Calculations on ordered Ta5Ge1.5Si1.5 (Fmm2) (ε_[100] = +0.8%, uniaxial) with DFT (LDA) yield an average DOS within approximately ±0.4 eV of the Fermi level of 0.379 states/eV per atom. With DFT-PBEsol, we obtain for Br1 N1 Ta1 (P3m1) an average DOS within approximately ±0.4 eV of the Fermi level of 0.422 states/eV per atom.